[HSE12s] LaMo2Ga2C (space group P4/mmm), on the lattice of LaMo2Si2C: lowest optical phonon frequency at Γ (imaginary shown as negative) = 140.7 cm-1
[SevenNet-l3i5 (machine-learned potential)] CdZnAl2In2O8 (space group Cm): E_form = -1.86 eV per atom
[GGA-PBEsol] Al7P2As3Sb2 (space group R3m): lowest optical phonon frequency at Γ (imaginary shown as negative) = 34.97 cm-1
[PBEsol+DMFT] RuAsP (space group Pmn21), +1% isotropic strain within the (001) plane: long-time d-shell moment in the paramagnet (maximum over sites) = 0.039 μ_B, highest instantaneous on-site magnetic moment of the d electrons = 1.419 μ_B
[HSE] KLiHgF6 (space group P312): calculated energy band gap = 0.00 eV
[r²SCAN] WMo (space group Cmmm): bulk modulus K = 296 GPa
[SCAN+rVV10] Mo3SnS7Te (space group P3m1): density of states within about 0.4 eV of the Fermi energy = 0.079 states/eV per atom
[SOGGA] TaTiNb4Si4 (space group P4/m), -0.5% biaxial strain in the (001) plane: V/N = 15.2 Å³/atom
[AK13] RaMgPH (space group P3m1): orientationally averaged electronic relative permittivity ε_r,∞ = 5.587, n_avg (long-wavelength limit, mean over directions) = 2.364, signed birefringence (n_ε − n_ω) = -0.063
[r2SCAN+D3(BJ)-ATM] RhAsTe (space group P213) (remark: without LO-TO splitting): highest-frequency Γ mode without LO–TO splitting = 250 cm-1
[LDA] Li6NO5I (space group F-43m): calculated minimum direct band gap = 4.277 eV
[MS-PBEl] ZrTi3N2 (space group Imma), at 8 GPa: density of states within about 0.4 eV of the Fermi energy = 0.489 states/eV per atom
[TPSSh] La2Al2TeSe3 (space group Pm), same cell size and shape as La2Ga2TeSe3: calculated minimum direct band gap = 1.149 eV
[GGA-PBEsol] Ruddlesden–Popper Sr4Ti3O10, +0.8% isotropic strain within the (110) plane: V/N = 12.6 Å³/atom
[LDA] TaNb4Mo (space group Cmmm), +2% uniaxial strain parallel to [100]: density of states within about 0.2 eV of the Fermi energy = 1.220 states/eV per atom
[GGA-PBEsol] Ba2Sr2Ti2Se7S (space group P1): polycrystalline longitudinal sound velocity = 3.243 km s⁻¹, polycrystalline shear wave velocity = 1.658 km s⁻¹, Θ_D (elastic) = 180.9 K